Calculated properties

Within r²SCAN, a neutral oxygen vacancy defect (VO) in Li<sub>3</sub>MnNb<sub>4</sub>O<sub>12</sub> in P1, no. 1 (O-rich limit) is found to have a formation energy of 5.80 eV.
Within r²SCAN, the (310) surface plane of Ca<sub>3</sub>GaO in Pm-3m, no. 221 is found to have a surface energy of 0.91 J/m².
Within r²SCAN, Li5Cu4P6 in Immm is found to have a density of 3.74 g/cm³, an energy above competing phases of -21 meV/atom, a cohesive energy of 3.44 eV/atom and a states at Fermi level of 0.22 per eV per atom.
Within r²SCAN, Heusler Co<sub>2</sub>MnSi in Fm-3m, no. 225 is found to have a bulk modulus of 238 GPa.